DFT results

[rVV10] ordered Ba0.8Ca0.2Te [I4/mmm, #139] (remark: doubtful: it includes the strain energy of another functional's geometry): E_f = -1.76 eV per atom
[HSE06] AlNiTa4 [I422, #97]: E_f = -0.20 eV per atom
[SevenNet-l3i5 (machine-learned potential)] CdPb2SSe2 [Imm2, #44]: E_f = -0.53 eV per atom
[PBEsol] SrCs2F4 [I4/mmm, #139]: E_f = -3.20 eV per atom